First-principles data

We ran hybrid DFT (HSE06) on Ru2Rb3Cl9 (space group No. 194) and found that its calculated lowest direct bandgap is 1.84 eV and its calculated E_g^SOC is 1.70 eV. When Pt2YSi (space group No. 63) is calculated with DFT (r2SCAN), the imaginary part of the dielectric constant due to interband transitions at 3 eV is 14 and the imaginary part of the dielectric constant due to interband transitions at 5 eV is 8.5. When Na2PuGeSe4 (space group P2/m) is calculated with r²SCAN+rVV10, the total magnetic moment per atom is 0.00 μB/atom. We ran DFT (r2SCAN) on In2Si2O7 (space group C2/m) and found that its Bader volume averaged over In sites is 12.1 Å3, its Bader volume averaged over Si sites is 2.7 Å3 and its Bader volume averaged over O sites is 14.6 Å3. We ran r²SCAN shifted to the HSE06 gap on AgBS4O14 (space group No. 14) and found that its RI at 589 nm (along b) is 1.56, its principal refractive index at 589 nm (14° from a) is 1.56 and its 589 nm refractive index for polarization 34° off the c-axis is 1.58. We ran hybrid DFT (HSE06) on Ce2TaMoN6 (space group P21/c) and found that its calculated energy gap is 0.00 eV. When Au2CuSc (space group No. 59) is calculated with DFT (r2SCAN), the bare intraband plasma frequency ħω_p is 5.50 eV, the lowest principal unscreened plasma frequency is 4.51 eV, the lowest plasmon energy is 11.43 eV, the −Re(ε)/Im(ε) at a wavelength of 633 nm is 0.51, the solar energy absorption of an opaque layer is 37 % and the visible transmittance T_vis at a film thickness of 10 nm is 37 %. We ran DFT (r2SCAN) on IrPtCa2O6 (space group No. 12) and found that its V/N is 11.4 Å^3/atom. When Bi4In2MgBa2 (space group No. 12) is calculated with r²SCAN+rVV10, the elastic modulus c44 is 17.2 GPa, the elastic modulus c55 is 23.1 GPa, the elastic modulus c66 is 20.8 GPa, the elastic modulus c15 is -1.1 GPa, the elastic modulus c25 is -4.2 GPa and the elastic modulus c35 is -2.2 GPa. When the 155Gd Mössbauer spectrum of Gd4Ru6O19 (space group I23) is calculated with DFT (r2SCAN), the Gd isomer shift relative to the SmPd3 source is 0.66 mm/s, the gadolinium nuclear quadrupole coupling e²Qq is 0.98 mm/s, the EFG V_zz (Gd) is 2.22 ×10²¹ V/m² and the quadrupole asymmetry parameter for gadolinium is 0.00. We ran r²SCAN+U on strontium nickel niobate (Sr3NiNb2O9) (space group No. 164) and found that its ΔE to next VB (same spin) is 0.03 eV. When Ca2Ge2Sb (space group No. 127) is calculated with r²SCAN+rVV10, the Bader volume averaged over Ca sites is 14.5 Å3, the Bader volume averaged over Ge sites is 29.1 Å3 and the Bader volume averaged over Sb sites is 35.5 Å3. When RuCoCe2 (space group No. 59) is calculated with DFT (r2SCAN), the reflectance at 450 nm is 46 %, the reflectance at 550 nm is 50 %, the reflectance at 633 nm is 59 % and the reflectance at 650 nm is 60 %. When GaAg2SrF8 (space group No. 10) is calculated with DFT (r2SCAN), the electron effective mass along the b axis is 1.8 m₀, the conduction-band effective mass at 17° from the c axis is 14 m₀ and the effective electron mass at 17° to the a* axis is 31 m₀. When K3EuSi3O10H2 (space group No. 62) is calculated with DFT (r2SCAN), the fully spin-polarised energy range at the top of the valence band is 0.76 eV and the onset of opposite-spin states above the bottom of the conduction band is 3.78 eV. When PtIrRh2 (space group No. 166) is calculated with DFT (r2SCAN), the formation energy per atom is -0.03 eV/atom. When Zr3SeCl7 (space group No. 156) is calculated with r²SCAN+rVV10, the zirconium 4d occupation number per atom is 2.7, the selenium 4p occupation number per atom is 4.4, the selenium 4p band centre (filled states only, valence band top at zero) is -2.86 eV, the chlorine 3p occupation number per atom is 5.4 and the chlorine 3p band centre (filled states only, valence band top at zero) is -4.67 eV. We ran r²SCAN+rVV10 on C30H48O2 (space group No. 2) and found that its valence-band separation E_v1 − E_v2 is 1.03 eV. We ran DFT (r2SCAN) on NaPtF6 (space group P312) and found that its V/N is 14.3 Å^3/atom. When In2TlKBr4 (space group No. 10) is calculated with r²SCAN+rVV10, the EFG V_zz (K) is -0.05 ×10²¹ V/m², the quadrupole asymmetry parameter for potassium is 0.97, the K quadrupolar coupling constant C_Q (absolute value) is 0.073 MHz, the highest K NQR frequency is 0.042 MHz, the EFG V_zz (Tl) is -0.67 ×10²¹ V/m² and the quadrupole asymmetry parameter for thallium is 0.07. We ran DFT (r2SCAN) on PtPd2Mo (space group No. 139) and found that its Pd quadrupolar coupling constant C_Q (absolute value) is 15.2 MHz and its highest Pd NQR frequency is 4.57 MHz. We ran DFT (r2SCAN) on Ga2Ir2MgSr (space group No. 164) and found that its minimum iridium–gallium bond distance d_min is 2.51 angstrom, its minimum magnesium–iridium bond distance d_min is 2.73 angstrom and its minimum strontium–gallium bond distance d_min is 3.31 angstrom. We ran DFT (r2SCAN) on Ta3Mn4Ga (space group P4/mmm) and found that its volume-specific absorption cross-section σ_abs/V of a small sphere in H₂O (400–700 nm) is 9.9 μm²/μm³ and its volume-specific absorption cross-section σ_abs/V of a small sphere in H₂O (700–1350 nm) is 3.5 μm²/μm³. When AgTlRbF6 (space group No. 5) is calculated with r²SCAN shifted to the HSE06 gap, the refractive index in the long-wavelength limit is 1.51, the high-frequency dielectric constant is 2.29, the index of refraction n for 589 nm light is 1.54, the long-wavelength birefringence is 0.115, the optical anisotropy Δn (589 nm) is 0.134 and the constringence is 28.